Simulation summary

| crystal | space group | system | theory | remark | result | measured |
|---|---|---|---|---|---|---|
| chalcopyrite silver aluminum selenide | - | Lu at the Ag position, 1 of 8 replaced | r2SCAN+D3(BJ) | - | calculated maximum gap around the Fermi energy 1.686 eV; calculated energy of the lowest unoccupied state relative to the highest occupied state 0.000 eV | undoped AgAlSe2 (chalcopyrite, I-42d): band gap = 2.55 eV |
| AlZn5SeTe5 | P1 | small pair separation | HSE06 | - | calculated maximum gap around the Fermi energy 1.719 eV; calculated energy of the lowest unoccupied state relative to the highest occupied state 1.719 eV | - |
| ordered In0.4Ga0.6P | C2 | - | TASK | - | calculated maximum gap around the Fermi energy 2.418 eV; calculated energy of the lowest unoccupied state relative to the highest occupied state 2.418 eV | In0.4Ga0.6P (alloy, F-43m): optical gap = 1.85 eV (continuous film 3-3.5 nm thick on GaP(111), ion-implanted and annealed, light absorption edge extrapolation) |
| BaAgF5 | P-1 | neutral F vacancy (site 3 of 5), 28-atom cell | HSE06 | doubtful: a label or description may not fit the structure that was computed | calculated maximum gap around the Fermi energy 3.429 eV; calculated energy of the lowest unoccupied state relative to the highest occupied state 1.774 eV; largest local magnetic moment (spin contribution) 0.609 μB | - |
| Hf3Ti3TeS5Se6 | P3 | far pair | HSEsol | - | calculated maximum gap around the Fermi energy 0.380 eV; calculated energy of the lowest unoccupied state relative to the highest occupied state 0.380 eV | - |
| HfTi2Pt4Sb4 | I-42m | Nb at the Ti position, 1 of 8 replaced | HSE06 | doubtful | calculated maximum gap around the Fermi energy 0.773 eV; total spin moment per cell 1 μB | - |
| Cd3S2Se | R3 | Sb at the Se position (site 2 of 2), 1 of 4 replaced | r2SCAN | - | calculated maximum gap around the Fermi energy 0.557 eV; calculated energy of the lowest unoccupied state relative to the highest occupied state 0.000 eV | - |
| AlIn8As9 | R3m | far configuration | HSE06 | - | calculated maximum gap around the Fermi energy 0.656 eV; calculated energy of the lowest unoccupied state relative to the highest occupied state 0.656 eV; pair interaction energy E_int (negative values indicate attraction) -0.053 eV | - |
| gallium selenide | - | S at the Se position (site 1 of 3) in a sheet, 1 of 18 replaced | r2SCAN | - | calculated maximum gap around the Fermi energy 2.378 eV; calculated energy of the lowest unoccupied state relative to the highest occupied state 2.378 eV | - |
| ordered Ga0.5Al0.5As | P3m1 | neutral Al vacancy (site 2 of 3), 48-atom supercell | r2SCAN | doubtful: the moment doesn't fit the electron count, so bands are partly filled on this k-mesh | calculated maximum gap around the Fermi energy 0.852 eV; calculated energy of the lowest unoccupied state relative to the highest occupied state 0.000 eV | - |
| MgNiP2O7 | C2 | - | PBEsol | doubtful | calculated maximum gap around the Fermi energy 2.024 eV | - |
| beta-yttrium disilicate | - | Li at the Si position, 1 of 6 replaced | r2SCAN0 | - | calculated maximum gap around the Fermi energy 3.102 eV; calculated energy of the lowest unoccupied state relative to the highest occupied state 2.558 eV; total spin moment per cell 3 μB; largest local magnetic moment (spin contribution) 0.796 μB | - |
| AgAuAl2O4 | P-6m2 | Cd at the Al position, 1 of 8 replaced | r2SCAN-L | - | calculated maximum gap around the Fermi energy 1.045 eV; calculated energy of the lowest unoccupied state relative to the highest occupied state 0.000 eV | - |
| Rb2K2CdBi2 | R-3m | Hg at the Cd position, 1 of 4 replaced | HSE06 | - | calculated maximum gap around the Fermi energy 0.865 eV; calculated energy of the lowest unoccupied state relative to the highest occupied state 0.865 eV | - |
| MgCd5SeTe5 | Pm | P at the Te position (site 1 of 5), 1 of 10 replaced | HSE06 | doubtful: the run may have ended in a false, metastable or unconverged electronic or spin state | calculated maximum gap around the Fermi energy 1.526 eV; calculated energy of the lowest unoccupied state relative to the highest occupied state 0.000 eV | - |
| Al7N2As5 | Cm | - | r2SCANh | - | calculated maximum gap around the Fermi energy 0.549 eV; calculated energy of the lowest unoccupied state relative to the highest occupied state 0.549 eV | - |
| ordered Ga0.5Al0.5As0.5Sb0.5 | R3m | Zn at the Ga position (next to 4 As), 1 of 8 replaced | HSE06 | - | calculated maximum gap around the Fermi energy 0.805 eV; calculated energy of the lowest unoccupied state relative to the highest occupied state 0.000 eV | - |
| BaNi2As2O8 | R-3 | In substituting for Ni, 1 in 8 | r2SCAN | - | calculated maximum gap around the Fermi energy 2.340 eV; calculated energy of the lowest unoccupied state relative to the highest occupied state 0.000 eV | - |
| pyroxene NaMnGe2O6 | - | N at the O position (4-fold site), N doping level: 4.17% | HSE06 | - | calculated maximum gap around the Fermi energy 2.433 eV; calculated energy of the lowest unoccupied state relative to the highest occupied state 2.433 eV; total spin moment per cell 15 μB; largest local magnetic moment (spin contribution) 3.549 μB | - |
| silica | P2_12_12_1 | - | HSE06 | - | calculated maximum gap around the Fermi energy 7.505 eV; calculated energy of the lowest unoccupied state relative to the highest occupied state 7.505 eV | SiO2 (phase not stated): band gap = 9.0 eV (indirect) |
| Al6PAs5 | C2 | - | DD-r2SCANH | - | calculated maximum gap around the Fermi energy 2.286 eV; calculated energy of the lowest unoccupied state relative to the highest occupied state 2.286 eV | - |
| LiNbO3-type zinc metastannate | R3c | W at the Zn position, 1 of 8 replaced | HSE06 | doubtful: the moment doesn't fit the electron count, so bands are partly filled on this k-mesh | calculated maximum gap around the Fermi energy 2.726 eV; calculated energy of the lowest unoccupied state relative to the highest occupied state 0.000 eV; total spin moment per cell 3 μB; largest local magnetic moment (spin contribution) 1.657 μB | undoped ZnSnO3 (R3c): band gap = 3.4 eV |
| Pb4F7I | Cmcm | - | HSE06 | - | calculated maximum gap around the Fermi energy 3.904 eV; calculated energy of the lowest unoccupied state relative to the highest occupied state 3.904 eV | - |
| In3BN4 | P-43m | Be substituting for B, 1 in 8 | HSE06 | - | calculated maximum gap around the Fermi energy 0.762 eV | - |